Simulation summary

- gas-phase dissociation Se(OiPr)2⁻ → Se(OiPr) + OiPr⁻: ωB97M-V//ωB97X-D3(BJ) (remark: not checked against measurements) energy change on dissociation at 0 K 1.52 eV
- cyclo[C(CHO)CHCHCHCH](ads) + O(ads) → cyclo[C(CO)CHCHCHCH](ads) + OH(ads) on Pt(111): rev-vdW-DF2 d_TS(C-H), breaking bond 1.38 Å, d(H–O) at the transition state for the incipient bond 1.25 Å, transition-state imaginary-mode wavenumber with immobile slab atoms, sign dropped 1441 1/cm, transition-state net Bader charge of the adsorbate -0.72 e, E_ZPE(TS) − E_ZPE(IS) -0.15 eV
- (Mg, Zr)-codoped wurtzite AlN (25% and 25% of cation sites, respectively) with consecutive basal planes filled in turn by the dopants, Al24Mg12Zr12N48 supercell, cell shape and volume relaxed to zero stress: HSE06 on r2SCAN+rVV10 geometries (remark: this method missed its lab check) calculated E_gap (counting any defect levels) 2.86 eV
- fluorinated m-HfO2(-111) slab with 18.3 F atoms per nm² of surface, N atom (bonded to H, N and C) of intact adsorbed benzotriazole, adsorbate coverage of 0.76 per nm²: r2SCAN ΔSCF on r2SCAN+rVV10 geometries (remark: its lab check passed, but had no case like this; the surface is metastable, as it has a lower form; a bond of the surface opens) binding energy E_b of the nitrogen 1s level with respect to the vacuum level of the surface without adsorbates (calibrated to one measured line) 408.49 eV
- aqueous-phase Si–C scission by HF in the Si(OH)3-CH2Si(OH)3 cluster model of SiC or SiCO, 3 additional explicit water molecules, 1 M etchant, associative mechanism: ωB97M-V/SMD//B3LYP-D4 (remark: this method missed its lab check) electronic energy of the pre-reaction complex with respect to the separated reactants -49.9 kJ mol⁻¹, electronic energy of the first transition state (Si–F bond formation with hydrogen transfer) with respect to the isolated reactants -2.1 kJ mol⁻¹, E_elec rel. to isolated reactants (INT, adduct) -18.1 kJ mol⁻¹, second-transition-state electronic energy ΔE measured from the isolated reactants (Si–C bond scission accompanied by 3 H transfers) 80.8 kJ mol⁻¹, electronic energy change from the isolated reactants to the product complex -158.0 kJ mol⁻¹
- indium gallium oxide (amorphous, 2 In per 1 Ga), O atom (bonded to 3 In; 3.21 Å from the defect) at an O vacancy holding one H (charge -1; as H on metal; the missing O was bonded to 2 In and 1 Ga; nearest metals In at 1.9 Å, In at 2.0 Å, Ga at 2.8 Å, In at 3.4 Å and In at 3.4 Å): HSE06 on r2SCAN geometries (remark: such values missed their lab check; a learned potential made the glass; it may ionize in a larger cell; metals trap two of the electrons, and in HSE06 such forms are almost never as stable as charge +1; includes a lasting rearrangement of the glass) ¹⁷O NMR quadrupolar coupling parameter C_Q 3.19 MHz
- monoclinic ZrO2 (P21/c), Ti on Zr's site next to interstitial O, charge -1, spin 1/2, about C1 symmetry, nucleus: Zr with 8 O at 2.07 to 2.36 Å, 2.2 Å from the atom with the most spin: PBEsol on HSE06 geometries (remark: this charge is never the stable one; the isotropic part is numerically unsure by about 3 MHz; the isotropic part lacks core polarization) a_iso(⁹¹Zr) 9.53 MHz
- oxidative addition reaction Ir(Me-amd)(CO)(g) + CH3OH(g) → IrH(Me-amd)(CH3O)(CO)(g), Me-amd: N,N'-dimethylacetamidinate: transition-state theory with Eckart tunneling on ωB97M-V//ωB97X-D3(BJ) (remark: this method missed its lab check on rates; overstated, as the saddle lies below the reactants; may be far slower at low pressure) log₁₀ of the rate coefficient in cm³ molecule⁻¹ s⁻¹ at 100 °C in the high-pressure limit -10.0, log₁₀ of the rate coefficient in cm³ molecule⁻¹ s⁻¹ at 200 °C in the high-pressure limit -11.0, log₁₀ of the rate coefficient in cm³ molecule⁻¹ s⁻¹ at 300 °C in the high-pressure limit -11.6, log₁₀ of the rate coefficient in cm³ molecule⁻¹ s⁻¹ at 400 °C in the high-pressure limit -12.1
- transition state 2 along the aqueous F⁻ pathway cleaving Si-N in SiF3-NHSiF3, a cluster representing silicon nitride, 3 further explicit waters, etchant at 1 mol/L, associative path; at this point: Si-O forms: ωB97M-V/SMD//B3LYP-D4 Wiberg bond index of the Si–N bond to the leaving group 0.67, net atomic charge of the silicon centre from intrinsic atomic orbitals 2.00 e, intrinsic atomic orbital (IAO) charge of the departing nitrogen -1.22 e, Si-O WBO (bond being formed) 0.09
- perovskite SrZrO3 with 1 Sr substituting for Zr and 1 O vacancy per 8 formula units, lowest-energy configuration found, zero stress, space group P1, pseudocubic axes a ≤ b ≤ c, single-domain response at 0 K and constant strain: LDA (remark: not checked against measurements; the cell is polar, so this may be a frozen ferroelectric's response) ΔD/(ε_0 ΔE) along b between E = ±1 MV/cm 32.5, b-axis induced polarization at E = 1 MV/cm (stiffer bias polarity) 2.75 μC cm⁻², volumetric capacitive energy density at 1 MV cm⁻¹ along b, for the field sign giving the smaller induced polarization 1.37 J/cm³, change in polarization on applying 1 MV/cm along the softer of the ±b directions 2.82 μC cm⁻², energy storage density at 1 MV/cm along b, in the softer direction 1.42 J/cm³
- amorphous In-Ga-Zn oxide (In:Ga:Zn = 5:1:3), O atom (bonded to 2 In and 1 Ga; 2.98 Å from the defect) at an O vacancy holding one H (charge +1; as H on metal; the missing O was bonded to 3 In and 1 Zn; nearest metals Zn at 1.9 Å, In at 2.1 Å, In at 2.2 Å, In at 2.8 Å and Zn at 3.0 Å): LAK on r2SCAN geometries (remark: such values missed their lab check; a learned potential made the glass) ¹⁷O NMR quadrupolar coupling parameter C_Q 5.64 MHz
- amorphous In-Ga-Zn-O (In:Ga:Zn = 2:1:3), Zn atom (bonded to 4 O; 3.55 Å from the defect) at interstitial H (charge -1; as H on metal; nearest metals In at 1.9 Å, In at 2.0 Å, In at 3.0 Å, Zn at 3.5 Å and Zn at 3.6 Å): HSE06 on r2SCAN geometries (remark: such values missed their lab check; a learned potential made the glass; usually not the lowest form at this charge; includes a lasting rearrangement of the glass) zinc-67 quadrupolar coupling C_Q -19.8 MHz
- low-cristobalite SiO2(101) (single-silanol coverage: 4.9 nm⁻²), band of the wag of CH2 bonded to two C (mixed with the twist of CH2 bonded to two C; 4 modes per cell) at the reacting site after the step O-H* + Ir(EtCp)(cod) → O-Ir(cod)* + EtCpH (cod = 1,5-cyclooctadiene), 1.6 nm² surface cell: r2SCAN+rVV10 (remark: the product may have lower forms) relative weight of the specified vibration in the band 63 %
- gallium zinc oxide (amorphous, 1 Ga per 2 Zn), O atom (of a hydroxyl; neighbours Ga at 1.94 Å (which has 4 O), Zn at 2.04 Å (4 O), Zn at 2.18 Å (2 O); H at 1.005 Å; 1.01 Å from the defect) at interstitial H (charge -1; as a hydroxyl; nearest metals Ga at 2.5 Å, Zn at 2.6 Å, Zn at 2.7 Å, Zn at 2.8 Å and Ga at 2.8 Å): r²SCAN (remark: such values missed their lab check; a learned potential made the glass; metals trap two of the electrons, and in HSE06 such forms are almost never as stable as charge +1) ¹⁷O NMR quadrupolar coupling parameter C_Q -4.00 MHz, quadrupole asymmetry parameter η 0.37
- HfZrO4 (Pc), Y on Hf's site, polar orthorhombic phase, Hf and Zr in alternate (001) planes, charge 0, spin 1/2, about C1 symmetry, nucleus: O with 2 Hf at 2.13 to 2.21 Å, 1 Zr at 2.29 Å and 1 O at 2.36 Å, with the most spin: r2SCAN on HSE06 geometries (remark: a lower, rearranged state exists; the defect's images may have set the spin's place; in a test radical the isotropic part was over 25% off the all-electron value) ¹⁷O hyperfine coupling (A_xx + A_yy + A_zz)/3 -78.6 MHz, anisotropic part b of the ¹⁷O hyperfine interaction (A∥ = a_iso + 2b) -86.3 MHz
- N_2O≡Si• dangling bond with added S, near the Si4O5N2/Si(001) interface, depth in a-Si4O5N2 = 4.1 Å, relative to interface 1: HSE (remark: one site in one model; the site was built around H, so may be tight; a lower structure may be missing; the passivant also bonds to other atoms; not checked against measurements) passivation reaction energy (negative if exothermic) exchanging atoms with orthorhombic S8 (Fermi level at mid-gap of Si) 0.35 eV, energy of passivation by H2S with release of H2 (exothermic if negative), Fermi level at mid-gap of silicon 0.78 eV
- bare θ-TaN(0001), ending in Ta, ordered monolayer of the thiol C6H6S (R-SH → RS* + ½ H2, R = phenyl), packing density 3.36 molecules/nm², 1 per supercell: r2SCAN+rVV10 on rev-vdW-DF2 geometries (remark: not checked against measurements) substrate work function before coating 5.24 eV
- Ni2Al3 (P-3m1), free-standing 1 nm thick (11-20) film, 5 atomic layers: r²SCAN DOS at E_F 0.352 states/(eV atom)
- third intermediate in the aqueous cleavage of the Si-N bond of SiF2-NH in the ring SiF2NH(SiH2NH) (a cluster model of silicon nitride) by HF2⁻, 3 further explicit waters, etchant at 1 mol/L, associative path; at this point: adduct: ωB97M-V/SMD//B3LYP-D4 Wiberg bond index of the Si–N bond to the leaving group 0.40, net atomic charge of the silicon centre from intrinsic atomic orbitals 1.96 e, intrinsic atomic orbital (IAO) charge of the departing nitrogen -0.98 e
- amorphous Ru50Ti50 with one Ru atom replaced by Na, mean value over the sites sampled: PBEsol on r2SCAN geometries (remark: not checked against measurements; a learned potential made the glass) substitutional defect formation energy (bulk Na and bulk Ru reservoirs) 2.78 eV
- (100) HfF4, top Hf atom (originally bonded to 6 F) carrying 1 DME (DME = 1,2-dimethoxyethane), 1.52 nm² supercell: r2SCAN+rVV10 Bader charge of the Hf atom 2.93 e, combined Bader charge of the ligands 0.21 e, Δz of the Hf atom (positive outward) -0.24 Å, minimum bond length of the Hf atom to the surface 2.04 Å, number of unbroken bonds between the Hf atom and the surface 6
- HfS2 monolayer on a polar CuInP2Se6 monolayer, √3×√3 on 1×1 coincidence cells with 30° rotation, polar layer strained, dipole flipped from away from HfS2 to toward it: rev-vdW-DF2 (remark: not checked against measurements; rough, as the gap is nearly or fully closed) change in electrostatic potential discontinuity (vacuum above the slab minus vacuum below it) 0.605 V, change in the HfS2 valence band edge measured from the polar layer's valence band edge -0.265 eV, ΔCBO (HfS2 CBM − polar-layer CBM) -0.272 eV, change in the site-averaged electrostatic potential difference (HfS2 minus polar layer) 0.275 V
- the gas-phase addition Nb((CH3)3CN)(N(CH3)2)3 + SiH2Cl2 → Nb(SiH2ClNC(CH3)3)(N(CH3)2)3Cl: PW6B95-D3(BJ)//ωB97X-D3(BJ) (remark: not checked against measurements) molar reaction enthalpy Δ_rH at T = 298 K -90.2 kJ mol⁻¹
- single gold atom on the (0001) face of hafnium: GGA-PBEsol shortest interatomic distance to Hf at the top of the lowest hopping barrier 2.65 Å, height above the topmost atom of the clean surface at the saddle point of the lowest-barrier hop 1.99 Å, abs(m_s) of the adatom from Hirshfeld partitioning, saddle point of the lowest-barrier hop 0.00 μ_B
- a Si vacancy near the interface of nitrided SiO2 on the polar faces of 4H-SiC, 3.2 Å into the 4H-SiC from interface 1, the Si face, (0001), of 4H-SiC against nitrided SiO2, at a site bonded to 4 C: HISS (remark: one site in one model; the defect moves or rebonds away from this site; its rebonding leaves an atom further out short of a bond; a broken-symmetry spin state; the same calculation in HSE06 missed its lab check) +1/0 CTL referenced to the 4H-SiC VBM 2.10 eV
- otherwise clean Ge(001)-2×1, reaction I* + H* → HI(g) (recombinative desorption) at facing atoms of two dimer rows (Ge-I and Sn-H), 2.56 nm² cell: r2SCAN+rVV10 (remark: not checked against measurements) ΔE to the non-interacting products (reaction energy) 1.59 eV
- second transition state in the aqueous cleavage of the Si-O bond of SiF-O at a bridgehead of the cage Si(OSiH2O)3SiH (a cluster model of SiO2) by H3PO4, 3 further explicit waters, etchant at 1 mol/L, associative path; at this point: Si-O breaks and H transfer: B3LYP-D4/C-PCM internuclear distance of the scissile Si–O bond to the leaving group 1.902 Å, abs(ν_imag) 570 1/cm
- diamond cubic Si (Fd-3m), vacancy of Si next to interstitial Li, charge +1, spin 1, about C3v symmetry, nucleus: Si with 4 Si at 2.35 to 2.36 Å, 3.69 Å from the atom with the most spin, mean of 6 alike: DD-PBE0 on HSE06 geometries net spin within the atom's Voronoi cell 0.032 electrons
- bare Rh(111), band of the C-H stretch of CH3 bonded to N (the higher in wavenumber of 2 such; 2 modes per cell) at the reacting site before the step NMe2* + H* → HNMe2 (earlier: HNMe2 dissociates at a bond to H), 1.0 nm² cell: r2SCAN+rVV10 (remark: such values missed their lab check in r2SCAN+rVV10) minimum harmonic wavenumber among the band's modes 2991 1/cm, ν̃_harm of the band's highest-wavenumber component 2997 1/cm
- η2-CuAl(001) (Al/Cu-terminated, axes b < c < a) with an adlayer of Si atoms, supercell area of 1.23 nm²: rev-vdW-DF2 Φ(θ = 10.6 nm⁻²) 4.64 eV, q_Bader per adsorbate (average, 10.6 nm⁻²) -0.38 e, Φ(θ = 12.2 nm⁻²) 4.75 eV, q_Bader per adsorbate (average, 12.2 nm⁻²) -0.26 e, Φ(θ = 14.6 nm⁻²) 4.62 eV, q_Bader per adsorbate (average, 14.6 nm⁻²) -0.24 e
- clean (110) face of TiO2 in the rutile structure, surface Ti atom (bonded to 4 O, and to 2 F of the adsorbate; 1.2 Å below the adsorbate-free surface's top heavy atom; Ti-O 1.82 to 2.00 Å, Ti-adsorbate F 1.87 to 2.13 Å) beside reacted MoF6 (split into F4MoO (with O from the slab, on O and Ti) and 2 × F (on Ti)), adsorbate coverage of 0.87 per nm²: r2SCAN ΔSCF on r2SCAN+rVV10 geometries (remark: its lab check passed, but had no case like this; its calibration, in a metal, may not carry over; other products may be lower; less sure, as electrons probably drifted into a level that the hole pulls down; less sure for a transition metal in a compound) binding energy E_b of the titanium 2p3/2 level with respect to the vacuum level of the surface without adsorbates (calibrated to one measured line) 464.24 eV
- clean β-Si3N4(0001) surface, surface Si atom (bonded to 3 N, and to N of the adsorbate; 0.2 Å below the adsorbate-free surface's top heavy atom) beside reacted SiH3(NMe2) (split into C2H8NSi (on N and Si) and H (on Si)), adsorbate coverage of 0.67 per nm²: HSE06 ΔSCF on r2SCAN+rVV10 geometries (remark: its lab check passed, but had no case like this; the surface is metastable, as it has a lower form; other products may be lower) binding energy E_b of the silicon 2p3/2 level with respect to the vacuum level of the surface without adsorbates (calibrated to one measured line) 107.10 eV, ΔE_B(Si 2p3/2) relative to the substrate line 0.28 eV